Compound	Symmetry	System	Functional	Surface energy σ [J m⁻²]
safflorite (CoAs2)	Pnnm, no. 58	(001) facet, terminated by a half layer of CoAs2 over CoAs2	r2SCAN	1.35